Within r²SCAN, antipolar orthorhombic (Pbca) Hf0.5Zr0.5O2 with La on 12.5% of the cation sites, Ce on 6.25% of the cation sites and compensating vacancies on 3.12% of the O sites (stress-free, one quasi-random Hf13Zr13La4Ce2O62 cell) (remark: not checked against measurements; the polar phase is strongly distorted; the antipolar phase is strongly distorted) is found to have an energy relative to the polar Pca21 phase of 6.2 meV per formula unit.
The reaction HF(g) → HF(surface, split or whole) on (1̄11) surface of monoclinic HfO₂, bare at first, then loaded with 1.5 HF per nm² (1.31 nm² cell) was studied in rev-vdW-DF2//r2SCAN+rVV10 (remark: not checked against measurements), where its mean reaction energy (from zero up to this coverage) equals -1.94 eV and its mean reaction energy (from 0.8 per nm² up to this coverage) equals -1.93 eV.
Within PBEsol on r2SCAN+rVV10 geometries, a freestanding (001)-oriented Hf₀.₅Zr₀.₅O₂ thin film 6 cation layers thick, cut from the ferroelectric orthorhombic Pca2_1 phase (polar axis c, Hf and Zr in alternate planes, 1×2 cell, with 2 × (OH⁻ added on the positive face and H⁺ added on the negative face) per 53 Å² cell) (remark: not checked against measurements) is found to have a surface energy (mean of both faces, relative to the crystal and free H2O at 0 K) of 1.12 J/m², an energy relative to the bulk monoclinic (P21/c) phase and free H2O at 0 K of 364.8 meV per cation and an energy of the crystal that it was cut from relative to the bulk monoclinic (P21/c) phase of 55.8 meV per cation.
Within r2SCAN molecular dynamics, one impact of a neutral 50 eV Ar atom on bare Si(100), with buckled dimers (p(2×2)) (incident at 75° from the normal, on a line that passes 0.90 Å from Si at the top and 1.96 Å from Si 0.7 Å below the top, slab at 0 K, depths below the host's highest atom, negative above it) (remark: one trajectory, not a mean) is found to have a kinetic energy of the slab (at 0.8 fs) of 0.00 eV, a kinetic energy of the slab (at 5 fs) of 0.00 eV, a kinetic energy of the slab (at 9.2 fs) of 0.00 eV, a kinetic energy of the slab (at 13.4 fs) of 0.01 eV, a kinetic energy of the slab (at 17.6 fs) of 0.04 eV and a kinetic energy of the slab (at 21.8 fs) of 0.07 eV.
Nickel on the aluminum site (Ni_Al) in wurtzite aluminum nitride (space group P6₃mc) was studied in r2SCAN with HSE06 band edges (remark: such peaks were too low in GaN; this method missed its lab check on levels), where its emission peak if radiative (electron capture at charge 0) equals 2.32 eV.
a lone Ru adatom on the Ni-alloyed Co(0001) surface, with Ni in 25% of top-layer sites was studied in RPBE (remark: the same calculation in r2SCAN+rVV10 missed its lab check on metal adatoms; the added element's arrangement is assumed), where its adsorption energy from the free atom (negative if bound) equals -4.124 eV.
Within rev-vdW-DF2, an ordered monolayer of the thiol C4H10S (R-SH → RS* + H*, R = butyl, H* on a surface anion) on bare rutile TiO2(110) (remark: not checked against measurements; sensitive to the slab's thickness; a small difference, which magnifies errors; at one density or more, protons moved, so the layer isn't quite the equation's product) is found to have a reaction energy per added molecule (on going from 2.61 to 3.49 per nm², negative if favourable) of -1.3 eV.
Within HSE06 (partly with r2SCAN force constants) + T-matrix and Boltzmann transport, nitrogen on the oxygen site (N_O) in beta-gallium oxide (threefold (two tetrahedral Ga neighbors) O site, charge +1, N relaxed off the site, no free-carrier scattering, 1e20 defects/cm³) (remark: the same calculation in r2SCAN missed its lab check on dopants that give free carriers; the defect's scattering is probably a little low; the longest shear waves are probably too slow) is found to have a mean phonon-defect scattering rate (1 THz) of 0.16 ns⁻¹.
Within HSE06-D3//r2SCAN+rVV10, PH3 adsorbed on β-Si3N4(0001) with 6.0 NH2 and 6.0 NH per nm² (coverage 0.67 per nm², intact) (remark: not checked against measurements) is found to have an adsorption energy (negative if bound) of -0.30 eV.
A Zn atom (bonded to 5 O; 2.37 Å from the defect) at interstitial H (charge +1; as a hydroxyl; nearest metals Ga at 2.3 Å, Zn at 2.4 Å, Ga at 2.5 Å, Ga at 2.9 Å and In at 3.3 Å) in amorphous 2:1:2 indium-gallium-zinc oxide was studied in LAK on r2SCAN geometries (remark: such values missed their lab check; a learned potential made the glass; includes a lasting rearrangement of the glass), where its quadrupole coupling C_Q of ⁶⁷Zn equals -11.1 MHz.
A C atom (in C6H18HfN3; bonded to 3 H and N; one of 6 alike) of reacted Hf(NMe2)4 (split into C6H18HfN3 (on Mo and O) and C2H6N (on Mo)) on O(2×1)/Mo(110) with threefold-hollow adsorption at θ_O = 0.5 (coverage 0.89 per nm²) was studied in r2SCAN ΔSCF on r2SCAN+rVV10 geometries (remark: not checked against measurements; other products may be lower), where its core-level C 1s binding-energy shift (relative to C bonded to 3 H and N in gaseous Hf(NMe2)4, after adding the adsorbate-free surface's work function) equals -0.64 eV, its initial-state part of the C 1s shift (relative to C bonded to 3 H and N in gaseous Hf(NMe2)4, after adding the adsorbate-free surface's work function) equals 1.23 eV and its final-state (screening) part of the C 1s shift (relative to C bonded to 3 H and N in gaseous Hf(NMe2)4, after adding the adsorbate-free surface's work function) equals -1.87 eV.
the reaction CHC(O)O* → CO2* + CH* on Cu(111) was studied in RPBE//rev-vdW-DF2 (remark: not checked against measurements), where its reaction energy (each species adsorbed separately) equals -0.48 eV.
a CuInP₂S₆ monolayer (CuInP₂S₆-type) (at -4% biaxial strain, in a form with the mobile ion in the middle plane, moved towards the other metal, on the polar form's lattice) was studied in PBEsol (remark: not checked against measurements), where its energy relative to the polar form equals 89.97 meV per 10-atom cell.
the aqueous cleavage of the Si-O bond of Si(OH)-O at a bridgehead of the cage Si(OSiH2O)3SiH (a cluster model of SiO2) by water (3 further explicit waters, in pure water, associative path) was studied in B3LYP-D4/C-PCM (remark: this method missed its lab check), where its Gibbs energy rise at 25 °C (between the two points that set ωB97M-V's barrier) equals 98.3 kJ/mol.
the Cl_Mo defect 0.6 Å beneath the Si-terminated (110) surface of Mo₃Si (Cl relaxes off the site) was studied in rev-vdW-DF2 (remark: metastable, as the impurity lies lower away from the site), where its height of Cl above the clean surface's top atoms equals 0.53 Å, its displacement of Cl from the lattice site equals 1.93 Å, its distance from Cl to the nearest Mo equals 2.60 Å, its distance from Cl to the nearest Si equals 2.76 Å, its Bader charge of Cl equals -0.56 e and its largest displacement of a host atom equals 0.14 Å.
wurtzite GaN with In on 16.7% of the cation sites (stress-free, one quasi-random Ga40In8N48 cell, lowest unconstrained path found for polarization reversal in 48 formula units) was studied in LDA (remark: not checked against measurements), where its switching barrier equals 119.9 meV per formula unit.
A Zn atom (bonded to 4 O; 3.58 Å from the defect) at interstitial H (charge -1; as H on metal; nearest metals Zn at 1.6 Å, In at 2.1 Å, Ga at 2.3 Å, Ga at 2.9 Å and Ga at 3.0 Å) in InGaZnO₄ quenched into the amorphous state at 270 K ps⁻¹ was studied in r²SCAN (remark: not checked against measurements; a learned potential made the glass; usually not the lowest form at this charge; without the cell's charged background, about 0.2 eV higher per unit of positive charge; with the core hole its sign may differ), where its initial-state Zn 1s binding-energy shift (relative to its element's mean in the defect-free film) equals 0.00 eV and its initial-state Zn 1s binding-energy shift (relative to the same atom without the defect) equals -0.06 eV.
Sc-doped wurtzite AlN with Sc on 37.5% of cation sites (stress-free, one quasi-random Al30Sc18N48 cell) was studied in r2SCAN+rVV10, where its effective coordination number of Al equals 4.0, its mean bond length of Al equals 1.910 Å, its effective coordination number of Sc equals 4.0, its mean bond length of Sc equals 2.073 Å, its effective coordination number of N equals 3.8 and its mean bond length of N equals 1.954 Å.
the tetragonal (P42/nmc) phase of Hf₀.₅Zr₀.₅O₂ doped with Sm on 6.25% of cation sites, with 1.56% of the O sites vacant for charge compensation (stress-free, one quasi-random Hf15Zr15Sm2O63 cell) was studied in LDA (remark: the same calculation in r2SCAN+rVV10 missed its lab check; the tetragonal cell is distorted, and is tetragonal only on average), where its energy relative to the polar Pca21 phase equals -1.3 meV per formula unit.
An In atom (bonded to 6 O; 3.29 Å from the defect) at interstitial H (charge -1; as H on metal; nearest metals Zn at 1.6 Å, Zn at 1.7 Å, Ga at 3.1 Å, In at 3.3 Å and In at 3.3 Å) in amorphous In-Ga-Zn oxide (In:Ga:Zn = 3:1:2) was studied in r²SCAN (remark: not checked against measurements; a learned potential made the glass; usually not the lowest form at this charge; without the cell's charged background, about 0.2 eV higher per unit of positive charge; with the core hole its sign may differ), where its initial-state In 1s binding-energy shift (relative to its element's mean in the defect-free film) equals -0.05 eV and its initial-state In 1s binding-energy shift (relative to the same atom without the defect) equals -0.01 eV.
the aqueous equilibrium [VO(OH)3] + C3H4O4 ⇌ [VO(C3H2O4)(OH)(H2O)2] (ligand, in any protonation state: malonate) was studied in r2SCAN-D4/SMD//B3LYP-D4 with no outer waters (remark: not checked against measurements, and ωB97M-V/SMD's mean absolute error on binding constants is 8.1 log units), where its log10 of the equilibrium constant at 25 °C equals -3.0.
the gas-phase silylation Ti(N(CH3)2)3Cp + SiH4 → Ti(N(CH3)2)3(SiH3) + CpH was studied in ωB97X-D3(BJ), where its Ti-Si distance (new bond in the first product) equals 2.58 Å, its Ti-Si Mayer bond order (new bond in the first product) equals 0.87, its Hirshfeld charge on the Ti in the first product equals 0.40 e, its H-C distance (new bond in the second product) equals 1.11 Å and its H-C Mayer bond order (new bond in the second product) equals 0.92.
β-PdZn (space group P4/mmm) was studied in r2SCAN + Boltzmann transport with electron-phonon scattering (remark: this method missed its lab check on Hall coefficients for a constant mean free path; so anisotropic that a polycrystal's value can lie far from the mean), where its ordinary weak-field Hall coefficient at 295 K (negative if electron-like) (field along a) equals 0.145 ×10⁻¹⁰ m³/C, its ordinary weak-field Hall coefficient at 295 K (negative if electron-like) (field along c) equals 1.29 ×10⁻¹⁰ m³/C, its ordinary weak-field Hall coefficient at 295 K (negative if electron-like) (averaged over directions) equals 0.527 ×10⁻¹⁰ m³/C and its phonon-limited Hall mobility at 295 K (from the means over directions) equals 14 cm²/(V s).
one Ti atom on free-standing pristine monolayer 1H-WSe2, at 6% biaxial tension was studied in RPBE on r2SCAN+rVV10 geometries (remark: the same calculation in r2SCAN+rVV10 missed its lab check; may not be converged; the highest hop lies on one face, not in the crossing), where its energy relative to the free atom (at the transition state for passing through) equals -1.13 eV.
Within PBEsol on r2SCAN geometries, the intrinsic SF on (111) in gallium arsenide (space group F4̄3m) (under 3% tensile strain along the plane's normal, counting the work against that constant stress) is found to have a step in an electron's potential energy across the fault (going towards the cation face) of -0.005 eV.
Within r2SCAN+rVV10, a freestanding (111)-oriented ZrO₂ thin film 5 cation layers thick, cut from the ferroelectric orthorhombic Pca2_1 phase (polar axis c, in-plane lattice relaxed, with areas as cut, with 1 × (OH⁻ added on the positive face and H⁺ added on the negative face) per 46 Å² cell) (remark: the same calculation in HSE06 missed its lab check; sensitive to the arrangement of H; the k-mesh can miss a band edge) is found to have an ionisation energy (from the bulk band edge, polarization's positive face) of 6.49 eV and an ionisation energy (from the bulk band edge, polarization's negative face) of 6.53 eV.
Within PBEsol ΔSCF on r2SCAN+rVV10 geometries, an O atom (bonded to C, and to Ru of the surface; accepting an H bond from O) of intact adsorbed hexafluoroacetylacetone (enol) on clean Ru(0001) (coverage 0.99 per nm²) (remark: its lab check passed, but had no case like this) is found to have a core-level O 1s binding energy (from the Fermi level, calibrated to one measured line) of 530.68 eV.
Within HSE06 on r2SCAN geometries, the coherent (111) twin boundary with cations at the boundary plane in lead telluride (space group Fm3̄m) (remark: not checked against measurements) is found to have a fault energy of 205 mJ/m².
Within HSE06 ΔSCF, a Hf atom (bonded to 6 O at 2.05 to 2.28 Å and 1 Si at 2.99 Å; 2.0 Å from the defect's centre; 1.4 Å into the orthorhombic Hf0.5Zr0.5O2 from the interface) at an O vacancy (charge 0; 0.3 Å into the orthorhombic Hf0.5Zr0.5O2 from the interface) in a stack of interface model of orthorhombic Hf₀.₅Zr₀.₅O₂(100) on a-SiO₂ (remark: atoms' shifts narrowly missed their lab check; one small model of the interface; the alloy is an ordered stand-in; the frozen core made Hf's shifts 21% too large in test molecules) is found to have a core-level Hf 4f binding-energy shift (relative to the same atom without the defect) of -0.16 eV.
Within r²SCAN, cobalt disilicide (space group Fm3̄m) (fluorite-type structure, in shear on (111) along [-1-12], other stresses relaxed) is found to have a distance between the Si-Si neighbours that the load stretches most (at 0% shear strain) of 2.656 Å, a distance between the Si-Si neighbours that the load stretches most (at 1.4% shear strain) of 2.685 Å, a distance between the Si-Si neighbours that the load stretches most (at 3.5% shear strain) of 2.730 Å, a distance between the Si-Si neighbours that the load stretches most (at 7% shear strain) of 2.814 Å and a distance between the Si-Si neighbours that the load stretches most (at 10.5% shear strain) of 2.912 Å.
Within HSE06 (partly with r2SCAN force constants) + T-matrix and Boltzmann transport, Ca on C's site in 3C-SiC (space group F-43m) (charge +3, 1 unpaired electron, Ca relaxed off the site, no free-carrier scattering) (remark: the same calculation in r2SCAN missed its lab check on dopants that give free carriers; the defect's scattering is probably a little low; leaves out scattering by the defect's spin or reorientation; may not be converged in the phonon mesh; from a small supercell, whose images affect the defect strongly) is found to have a threshold defect concentration (lowering the lattice thermal conductivity at 300 K by 10%) of 2.3e+18 cm⁻³ and a threshold defect concentration (lowering the lattice thermal conductivity at 300 K by 50%) of 3.1e+19 cm⁻³.
gas-phase silyl group transfer between TiCl₄ and Si₂Cl₆ producing Ti(SiCl₃)Cl₃ and SiCl₄ was studied in CCSD(T)//ωB97X-D3(BJ) (remark: not checked against measurements), where its reaction enthalpy at 298 K equals 64.4 kJ/mol.